Computed values

crystal, space group, system, method, remark, result
amorphous SiO2 surface bearing 4.1 OH groups per nm², -, "reaction O-H* + Ru(EtCp)(NC4H4) → O-Ru(EtCp)* + pyrrole (Ru(EtCp)(NC4H4) = (ethylcyclopentadienyl)(pyrrolyl)ruthenium), 1.45 nm² cell", r2SCAN+rVV10, one patch of a glass that a learned potential made; the slab has a lower form, "H-N distance at the transition state (a bond that the reaction forms) 1.05 Å; Ru-O distance at the transition state (a bond that the reaction forms) 2.64 Å; O-H distance at the transition state (a bond that the reaction breaks) 1.65 Å; Ru-N distance at the transition state (a bond that the reaction breaks) 2.71 Å; Ru-C distance at the transition state (a bond that the reaction breaks, shortest of 4) 2.17 Å; Ru-C distance at the transition state (a bond that the reaction breaks, longest of 4) 2.65 Å"
two CsCl-type RuAl(110) electrodes joined by 12.7 C atoms per nm², -, "listed from the bottom up, close-packed rows parallel", r2SCAN, this method missed its lab check; an idealized interface; the parted faces rebuild; it has moments that may be an artifact; a lower structure may exist, work of separation (at the weakest cut) 3.38 J/m²
"H-adsorbed CuAl2(100) (θ phase, Al-terminated, one adatom per supercell)", -, "cut with its top layer 1.09 Å above the next (Al) layer, 115 Å² surface cell", PBEsol + Boltzmann transport, the same calculation in r2SCAN missed its lab check on pure metals; the bare face reconstructs in this cell, "diffuseness 1 - p of electron scattering (share of drift momentum lost, 0 if specular) 0.462; added resistivity times thickness per surface of a thick film (averaged over current directions) 6.53 μΩ cm nm; added resistivity times thickness per surface of a thick film (current along [001]) 5.28 μΩ cm nm; added resistivity times thickness per surface of a thick film (current along [010]) 7.76 μΩ cm nm; diffuse-scattering cross-section per defect -0.4 Å²; rise in resistivity times thickness over the clean surface's, scaled to one defect per nm² -0.05 μΩ cm nm"
polar orthorhombic Hf0.5Zr0.5O2 (space group Pca2_1) with 3.12% of the cations replaced by Ta and 1.56% of the anions replaced by N, -, "stress-free, one quasi-random Zr16Hf15TaO63N cell, single domain, axis 1 the long one and 3 along the polarization as counted from fluorite", LDA, not checked against measurements, elastic constant C11 418 GPa; elastic constant C22 409 GPa; elastic constant C33 394 GPa; elastic constant C23 139 GPa; elastic constant C13 133 GPa; elastic constant C12 169 GPa
CH3CH2OH* → CH3CHOH* + H* on Ni(111), -, -, harmonic transition-state theory on RPBE//rev-vdW-DF2, -, "log10 of the forward rate constant in s⁻¹ (200 °C) 5.2; log10 of the forward rate constant in s⁻¹ (300 °C) 6.5; log10 of the forward rate constant in s⁻¹ (400 °C) 7.5; log10 of the backward rate constant in s⁻¹ (300 °C, per site at unit coverages) 9.8; log10 of the reaction probability per collision from the gas (300 °C) -10.8"
Al, Fm-3m, "Mn-Mn pair (Mn on Al's site), 108-site supercell, 2.86 Å apart, on lattice sites 2.82 Å apart, sharing 4 host neighbours, parallel moments", r2SCAN, not checked against measurements, energy of another magnetic state above this one (with antiparallel moments) 0.028 eV
gas-phase reaction CH3N(CH3)CH2CHNCH3 → CH3N(CH3)CH2CHN + CH3, -, -, a collision-limit estimate on PBE0-D3(BJ) with Lindemann falloff, not checked against measurements, "log10 of an upper bound on the rate constant in s⁻¹ (300 °C, in 100 Pa of N2) -8.9"
bixbyite In2O3, -, "O–Si defect pair (O_i–Si_In), charge +2, spin 1/2, on the In site with 6 O at a mean 2.19 Å, about C1 symmetry, nucleus: O with 1 O at 1.32 Å and 3 In at 2.21 to 2.49 Å, 1.32 Å from the atom with the most spin", PBEsol on HSE06 geometries, -, isotropic ¹⁷O hyperfine coupling a -14.1 MHz; axial ¹⁷O hyperfine coupling b (A∥ = a + 2b) -51.2 MHz; quadrupole coupling eQVzz/h of ¹⁷O -13.9 MHz; net spin on the atom (in its Voronoi cell) 0.296 electrons